DFT results

low-density amorphous structure of InGaZnO4 at 4.75 grams per cubic centimetre, O atom (bonded to 2 In and 1 Ga; 3.37 Å from the defect) at an O vacancy (charge 0; the missing O was bonded to 2 In and 1 Ga; nearest metals In at 1.5 Å, Ga at 1.9 Å, Zn at 3.0 Å, In at 3.1 Å and Ga at 3.4 Å) by r2SCAN (remark: not checked against measurements; a learned potential made the glass; includes a lasting rearrangement of the glass; with the core hole its sign may differ) => initial-state O 1s binding-energy shift (relative to its element's mean in the defect-free film) -0.07 eV, initial-state O 1s binding-energy shift (relative to the same atom without the defect) -0.51 eV